Calculated properties

Task: estimate the r2SCAN result for phosphorus on the nitrogen sublattice at a threading edge dislocation with b = 1/3⟨11-20⟩ in aluminium nitride (P6_3mc) (Burgers vector 1/3⟨11-20⟩, line along [0001], glide plane (1-100), core structure: 4 ring, one defect per 10.0 Å of line) (remark: this method missed its lab check in Si; the clean core has a lower form, which was corrected for; the core shifts or is rebuilt, so it depends on the defects' spacing).
Answer: segregation energy to the dislocation with E_F at VBM + 0.56 eV, sign chosen so that positive means attraction 5.04 eV and segregation energy to the dislocation with E_F at VBM + 3.09 eV, sign chosen so that positive means attraction 3.92 eV

Task: estimate the r2SCAN result for tetragonal (P42/nmc) ZrO2 with Sr on 6.25% of the cation sites and Nb on 12.5% of the cation sites (stress-free, one quasi-random Zr26Nb4Sr2O64 cell) (remark: the same calculation in r2SCAN+rVV10 missed its lab check; the tetragonal cell is distorted, and is tetragonal only on average; linear only in small fields).
Answer: orientationally averaged static dielectric constant, clamped cell 37.7, lowest principal static dielectric constant at constant strain 19.6, intermediate principal static dielectric constant (strain-clamped) 41.9 and maximum principal value of the clamped static dielectric tensor (constant strain) 51.7

Task: estimate the optB88-vdW//rev-vdW-DF2 result for CHC(O)CCO* → CHC(C)O* + CO* on Ir(100) (remark: the same calculation in rev-vdW-DF2 missed its lab check).
Answer: E_TS − E_IS, with the adsorbed reactant as initial state 0.41 eV

Task: estimate the HSE06 on r2SCAN geometries result for an In atom (bonded to 5 O at 2.03 to 2.26 Å) in a-InGaZnO (In:Ga:Zn = 10:1:1) (defect-free, quenched sample 5) (remark: such values missed their lab check, which had only other elements; a learned potential made the glass).
Answer: QCC C_Q for In-115 253 MHz

Task: estimate the transition-state theory on RPBE//r2SCAN+rVV10 result for the reaction Si3H8(g) → SiH(SiH3)2* + H* (dissociative adsorption) at two neighbouring top atoms (bare Si and bare Si) on otherwise H-saturated Si(111) (1.15 nm² cell) (remark: r2SCAN+rVV10 missed its lab check on barriers; a lower path may exist).
Answer: log10 of the number of barrier crossings per second per free site from the gas at 1 Torr, 400 °C -1.4, log10 of the number of barrier crossings per second per free site from the gas at 1 Torr, 600 °C -0.8, log10 of the number of barrier crossings per second per free site from the gas at 1 Torr, 800 °C -0.3 and log10 of the number of barrier crossings per second per free site from the gas at 1 Torr, 1000 °C 0.0

Q: What does r2SCAN+rVV10 give for the etch step *ZrBr + HBr(g) → *ZrBr-Br + H (on 1 O), where Br is shared with Zr (HBr splitting its H-Br bond; once the site has reacted with 1 HBr) on adsorbate-free monoclinic ZrO2(001) (1.07 nm² cell) (remark: the surface is metastable, as it has a lower form; charges from the smooth valence density)?
A: The total Bader charge of the gas-derived atoms in the adsorbed product state is 0.03 e.

Task: estimate the r2SCAN+rVV10//rev-vdW-DF2 result for Si3H8* → SiH3SiHSiH3* + H* on Mo3Si(110), Si-terminated, 3.7 N(CH3)2 nm⁻² precoverage (1.35 nm² cell) (remark: the same calculation in rev-vdW-DF2 missed its lab check on clean surfaces' barriers; the layer rearranges into a higher form than its reference, and a lower one may exist; the search may have missed a lower arrangement of the layer).
Answer: apparent activation energy relative to the gas-phase reactant -1.72 eV and transition-state energy relative to that on the clean surface, both referenced to the gas phase 0.16 eV

Q: What does r2SCAN+rVV10//rev-vdW-DF2 give for H2O adsorbed on Mo(321) precovered with 2.7 CH2CHCH2 per nm² (1.11 nm² cell) (remark: the same calculation in rev-vdW-DF2 missed its lab check on clean surfaces; the layer rearranges into a higher form than its reference, and a lower one may exist)?
A: The chemisorption or physisorption energy (negative if bound) is -0.56 eV and the change in E_ads with respect to the pristine surface (positive = less strongly bound) is 0.42 eV.

Q: What does r2SCAN+rVV10 give for an isolated Ta atom on suspended defect-free single-layer 2H-MoS2, strained 6% biaxially in tension (remark: not checked against measurements; the top is a crossing of two electronic states)?
A: The out-of-plane migration barrier through the layer, starting at the deepest site is 1.74 eV.

Task: estimate the PBEsol result for the close-packed step with a square microfacet (A-step) on the Ti termination of the (111) surface of titanium(III) nitride (Fm-3m) (unreconstructed, one layer high, from the vicinal (223) surface with terraces 12.0 Å wide, second lowest-energy edge termination in PBEsol at midway chemical potentials, whose least coordinated atom is Ti with 3 neighbours, with 0.33 more N atoms per period than the crystal and its terraces would have, for the Ti atom with 5 neighbours within 2.53 Å).
Answer: outward displacement from the bulk position normal to the vicinal surface -0.02 angstrom, mean bond strain with respect to the bulk crystal -0.5 % and occupied d-band center relative to the Fermi level -3.17 eV

Task: estimate the DD-RSH-CAM result for P on the Al site in CuAu-ordered Ga0.5Al0.5As (P-4m2) (an ordered alloy) (remark: a charge may not be stable).
Answer: lower end of the stable charge-state range -1 e

Task: estimate the transition-state theory on RPBE//r2SCAN+rVV10 result for the ligand transfer F* + HI → I* + HF, which hands I to a top Hf atom (originally bonded to 6 F) on HfF4(100) surface (1.52 nm² cell) (remark: r2SCAN+rVV10 missed its lab check on barriers; a lower path may exist).
Answer: common logarithm of the reaction frequency per free site in s⁻¹ at 150 °C, gas supplied at 1 Torr -6.3, common logarithm of the reaction frequency per free site in s⁻¹ at 250 °C, gas supplied at 1 Torr -4.7 and common logarithm of the reaction frequency per free site in s⁻¹ at 350 °C, gas supplied at 1 Torr -3.6

Q: What does rev-vdW-DF2 give for atomic O on MeCp-precovered (1.9 nm⁻²) Ru(0001) (1.59 nm² cell)?
A: The shortest O–Ru bond length between adsorbate and surface is 1.99 angstrom.

Q: What does DD-PBE0 on HSE06 geometries give for a pair made of Be on the Ga site and Be on the Ga site in wurtzite gallium mononitride (charge -1, spin 1/2, about Cs symmetry, nucleus: Ga with 4 N at 1.95 Å, 5.13 Å from the atom with the most spin)?
A: The ⁶⁹Ga nuclear quadrupole coupling eQV_zz/h is -4.05 MHz and the N↑ − N↓ in the atom's Voronoi cell is 0.002 electrons.

Task: estimate the r2SCAN result for a pair made of S on the O site and Be on the Ga site in β-gallium sesquioxide (C2/m) (charge +1, at a 4-fold site of Ga and a 3-fold site of O, C1 symmetry, local vibrational mode: the only one) (remark: its lab check passed, but had no case like this; may lie within the host's longitudinal optical band).
Answer: ν_harm 840 cm-1 and harmonic vibrational frequency with ¹⁸O substituted for ¹⁶O at an O site 1.60 Å from the defect Be atom 833 cm-1

Q: What does PBEsol on HSE06 geometries give for a pair made of a Si substitutional and a N substitutional in diamond-cubic germanium (Fd-3m) (at the measured lattice, charge 0, spin 1/2, about Cs symmetry, nucleus: Ge with 3 Ge at 2.44 to 2.45 Å, with the most spin)?
A: The N↑ − N↓ in the atom's Voronoi cell is 0.300 electrons.